First-principles data

Task: estimate the r²SCAN result for LiMgPdHg in F4̄3m.
Answer: density of states N(E) averaged over approximately E_F ± 0.2 eV 0.335 states/eV per atom and Fermi-surface average of v_F 10.05 10⁵ m/s

Q: What does r²SCAN give for HfNbN2 in C2/m (+2.4% uniaxial strain along [100])?
A: The density of states N(E) averaged over approximately E_F ± 0.2 eV is 0.330 states/eV per atom.

Q: What does GGA-PBE give for Hf2P3I3 in Pm (+1.6% biaxial strain in the (001) plane)?
A: The density of states N(E) averaged over approximately E_F ± 0.2 eV is 0.180 states/eV per atom.

Task: estimate the rSCAN result for HfTiSi₂ in Pmn2₁ (-2.25% biaxial strain in the (001) plane).
Answer: density of states N(E) averaged over approximately E_F ± 0.2 eV 0.252 states/eV per atom

Task: estimate the PW91 result for PtCu₂Al₆ in I4/mmm (at 3 GPa).
Answer: density of states N(E) averaged over approximately E_F ± 0.2 eV 0.300 states/eV per atom

Task: estimate the GGA-PBE result for FeCoNi2B4 in Pm (-2.4% uniaxial strain along [100]).
Answer: density of states N(E) averaged over approximately E_F ± 0.2 eV 0.416 states/eV per atom, elastic strain energy 5.264 meV/atom and axial stress under uniaxial loading (tensile positive) -9.081 GPa

Q: What does GGA-PBE give for Ca2BiTaO6 in P4/mmm?
A: The density of states N(E) averaged over approximately E_F ± 0.2 eV is 0.120 states/eV per atom.

Task: estimate the GGA-PBEsol result for TaVCN in P3m1.
Answer: density of states N(E) averaged over approximately E_F ± 0.2 eV 0.657 states/eV per atom and Fermi-surface average of v_F 2.898 10⁵ m/s

Q: What does GGA-PBEsol give for a sheet of CuSnO₂ (remark: doubtful)?
A: The density of states N(E) averaged over approximately E_F ± 0.2 eV is 0.244 states/eV per atom.

Q: What does GGA-PBEsol give for CuGaSe₂ (copper gallium diselenide) in P4/mmm (+3% uniaxial strain along [001], other dimensions held)?
A: The density of states N(E) averaged over approximately E_F ± 0.2 eV is 0.422 states/eV per atom, the Fermi-surface average of v_F is 7.334 10⁵ m/s and the elastic strain energy is 6.643 meV/atom.

Task: estimate the GGA-PBE result for Ni₂AsSb in P6̄m2 (at 8 GPa).
Answer: density of states N(E) averaged over approximately E_F ± 0.2 eV 0.458 states/eV per atom and Fermi-surface average of v_F 6.214 10⁵ m/s

Task: estimate the GGA-PBE result for TiMoN₂ in P6̄m2 (+1.6% biaxial strain in the (0001) plane).
Answer: density of states N(E) averaged over approximately E_F ± 0.2 eV 0.377 states/eV per atom, Fermi-surface average of v_F 1.936 10⁵ m/s, elastic strain energy 10.91 meV/atom and half-trace of the in-plane stress tensor (compression negative) 10.73 GPa

Task: estimate the r²SCAN result for TiNb₇ in P2/m.
Answer: density of states N(E) averaged over approximately E_F ± 0.2 eV 1.399 states/eV per atom

Task: estimate the rSCAN result for hexagonal close-packed aluminum.
Answer: density of states N(E) averaged over approximately E_F ± 0.2 eV 0.384 states/eV per atom and Fermi-surface average of v_F 15.34 10⁵ m/s

Task: estimate the PBEsol+SOC result for AuBe in P213.
Answer: density of states N(E) averaged over approximately E_F ± 0.2 eV 0.225 states/eV per atom

Task: estimate the SCAN result for WMo4As4P in Cm (+2.4% biaxial strain in the (001) plane, other dimensions held).
Answer: density of states N(E) averaged over approximately E_F ± 0.2 eV 0.410 states/eV per atom

Task: estimate the DFT-LDA result for MnS (manganese sulfide) in P6₃/mmc (remark: doubtful).
Answer: density of states N(E) averaged over approximately E_F ± 0.2 eV 0.239 states/eV per atom

Task: estimate the GGA-PBEsol result for TaMoN in P4/nmm.
Answer: density of states N(E) averaged over approximately E_F ± 0.2 eV 0.262 states/eV per atom, polarization-averaged intraband plasma energy 5.668 eV, free-carrier plasma energy in the ab plane 6.748 eV, c-axis Drude plasma frequency 2.307 eV, ⟨ρλ⟩ (orientational average) 12.66 10⁻¹⁶ Ω m² and basal-plane resistivity scaling figure of merit (ρ_0λ) 9.017 10⁻¹⁶ Ω m²

Task: estimate the r²SCAN result for TaW in Cmmm (-4.5% uniaxial strain along [010], other dimensions held).
Answer: density of states N(E) averaged over approximately E_F ± 0.2 eV 0.690 states/eV per atom, Fermi-surface average of v_F 6.839 10⁵ m/s, elastic strain energy 38.31 meV/atom and axial stress under uniaxial loading (tensile positive) -17.25 GPa

Task: estimate the PBE+D3(BJ) result for GaTe (gallium telluride) in P6₃/mmc (on the lattice of GaSe).
Answer: density of states N(E) averaged over approximately E_F ± 0.2 eV 0.045 states/eV per atom, VRH shear modulus G 32.86 GPa, Young's modulus (Voigt–Reuss–Hill average) 85.34 GPa, C11 122.5 GPa, C12 51.53 GPa and C13 40.17 GPa

Task: estimate the GGA-PBEsol result for TaMo in Cmmm (on the lattice of WMo).
Answer: density of states N(E) averaged over approximately E_F ± 0.2 eV 0.601 states/eV per atom and Fermi-surface average of v_F 7.644 10⁵ m/s

Task: estimate the rev-vdW-DF2 result for AlBNSb in P3m1 (remark: doubtful).
Answer: density of states N(E) averaged over approximately E_F ± 0.2 eV 0.211 states/eV per atom

Q: What does GGA-PBEsol give for a sheet of Hf₂Se₃Te (+0.8% biaxial strain in its plane) (remark: doubtful)?
A: The density of states N(E) averaged over approximately E_F ± 0.2 eV is 0.099 states/eV per atom.

Task: estimate the GGA-PBEsol result for B2 RuTa.
Answer: density of states N(E) averaged over approximately E_F ± 0.2 eV 1.489 states/eV per atom and Fermi-surface average of v_F 3.480 10⁵ m/s

Q: What does RPBE give for NbO2 in P42/mnm (on the lattice of VO2)?
A: The density of states N(E) averaged over approximately E_F ± 0.2 eV is 0.535 states/eV per atom.

Q: What does GGA-PBEsol give for ZrTi4N5 in C2/m (-1% uniaxial strain along [010])?
A: The density of states N(E) averaged over approximately E_F ± 0.2 eV is 0.399 states/eV per atom, the elastic strain energy is 1.337 meV/atom and the axial stress under uniaxial loading (tensile positive) is -4.389 GPa.

Task: estimate the GGA-PBEsol result for Pt₃IrGeSi₃ in Pm (at 16 GPa).
Answer: density of states N(E) averaged over approximately E_F ± 0.2 eV 0.212 states/eV per atom

Q: What does GGA-PBE give for PdSi (palladium monosilicide) in P2₁3?
A: The density of states N(E) averaged over approximately E_F ± 0.2 eV is 0.319 states/eV per atom.

Task: estimate the GGA-PBEsol result for Hf₂Si (dihafnium silicide) in I4/mcm.
Answer: density of states N(E) averaged over approximately E_F ± 0.2 eV 0.418 states/eV per atom

Task: estimate the GGA-PBEsol result for ThPd₂Si₂ in I4/mmm.
Answer: density of states N(E) averaged over approximately E_F ± 0.2 eV 0.453 states/eV per atom

Q: What does GGA-PBE give for L10 PtZn (at 6 GPa)?
A: The density of states N(E) averaged over approximately E_F ± 0.2 eV is 0.217 states/eV per atom and the Fermi-surface average of v_F is 11.61 10⁵ m/s.

Q: What does PBE+SOC give for Sn₆Ge₃Si in R3m (+1.6% biaxial strain in the (0001) plane)?
A: The density of states N(E) averaged over approximately E_F ± 0.2 eV is 0.120 states/eV per atom.